First-principles data

the gas-phase protolysis Mo(NH2)2F4 + NH3 → Mo(NH2)3F3 + HF
functional: r2SCAN-D4//ωB97X-D3(BJ)
remark: the same calculation in ωB97M-V missed its lab check on transition metals' reaction enthalpies
H(products) − H(reactants) at 298 K: 43.3 kJ/mol

reaction Hf(MeCp)2N* → Hf(MeCp)2* + N* on Hf/N-terminated HfN(100)
functional: harmonic transition-state theory on rev-vdW-DF2
remark: this method missed its lab check on barriers; the barrier may be far too high, as the path may not begin at the reactant's lowest pose
lg(k_rev/s⁻¹) at 300 °C, site-normalised, unit coverages: 9.9

HCOOH(ad) → COOH(ad) + H(ad) on Cp/Ru(0001) (Cp precoverage 1.3 × 10¹⁴ cm⁻²), 1.59 nm² cell
functional: r2SCAN+rVV10//rev-vdW-DF2
remark: the same calculation in rev-vdW-DF2 missed its lab check on clean surfaces' barriers; the clean surface's cell may differ in width
ΔE_a,app (covered − clean), with gas-phase reference states: 0.06 eV

amorphous phase of HfSiO4, reaction Hf-O + CH3OH → Hf-OCH3 + H-O of one molecule with one Hf-O bond, at one 1.87 Å bond picked for a low product, with the attacked Hf bonded to 6 O, and the leaving O to 2 Hf at an angle of 149° to the bond
functional: r2SCAN+rVV10
remark: this method missed its lab check on reaction energies; a learned potential made the glass; other bonds change too; the search is unsure in glasses with a metal; the attacked bond doesn't fully break
reaction Gibbs energy at 25 °C and 1 bar partial pressure of each gas: -0.83 eV
reaction Gibbs energy at 400 °C and 1 bar partial pressure of each gas: -0.10 eV
reaction Gibbs energy at 900 °C and 1 bar partial pressure of each gas: 0.82 eV